| compound | space group | case | method | RPBE ΔE_ads(*O) [eV] |
|---|---|---|---|---|
| LiPd3Si2 | P21/m | (100) surface | RPBE | -0.73 |
| TaFePt₂ (112) surface | I4/mmm, No. 139 | - | RPBE | -0.932 |
| CaMg₈Cu₄ (100) surface | I4/mmm, No. 139 | - | RPBE | -2.09 |
| Y₂FeC₄ (010) surface | Ibam, No. 72 | - | RPBE | -0.182 |